First-principles data

| Crystal | Space group | Case | Functional | Remark | Result |
|---|---|---|---|---|---|
| marcasite-type NaO₂ | - | - | r²SCAN | - | N(E) within ~0.2 eV of E_F 0.970 states/eV per atom |
| InSn | P4/mmm | (110) surface, 9.4 Å film | LDA | - | N(E) within ~0.2 eV of E_F 0.592 states/eV per atom |
| PdTe | - | slab model of the (11-20) surface, about 10 Å thick, with calcium in place of the outermost palladium | PBEsol | - | N(E) within ~0.2 eV of E_F 0.533 states/eV per atom |
| Al₂CuRu(110) surface | P4/mmm, tetragonal | film 6.5 angstroms in thickness | LDA | - | N(E) within ~0.2 eV of E_F 0.433 states/eV per atom |
| Ti₂CN(110) surface | P4/mmm, tetragonal | film 4.2 angstroms in thickness | PW91 | - | N(E) within ~0.2 eV of E_F 0.372 states/eV per atom |
| B2 AlCo | Pm-3m, cubic | - | r²SCAN | - | N(E) within ~0.2 eV of E_F 0.357 states/eV per atom; average v_F 3.236 10⁵ m/s |
| ordered NiGe₀.₅Si₀.₅ | P2₁, monoclinic | - | PBE | - | N(E) within ~0.2 eV of E_F 0.350 states/eV per atom |
| ordered Hf₀.₅Ti₀.₅Si(010) surface | Pmc2₁, orthorhombic | film 15.4 angstroms in thickness | PBE | - | N(E) within ~0.2 eV of E_F 0.628 states/eV per atom |
| Pb | - | slab model of the (001) surface, about 7 Å thick, with antimony in place of the outermost lead | PBE | - | N(E) within ~0.2 eV of E_F 0.697 states/eV per atom |
| MoTiSi₄(001) surface | P2/c, monoclinic | film 8.9 angstroms in thickness | PBEsol | - | N(E) within ~0.2 eV of E_F 0.580 states/eV per atom |
| Ni₃Hf(0001) surface | P6₃/mmc, hexagonal | film 8.6 angstroms in thickness | r²SCAN | doubtful | N(E) within ~0.2 eV of E_F 0.609 states/eV per atom |
| Sr₂N(11-20) surface | R-3m, rhombohedral | film 5.7 angstroms in thickness | LDA | - | N(E) within ~0.2 eV of E_F 0.618 states/eV per atom |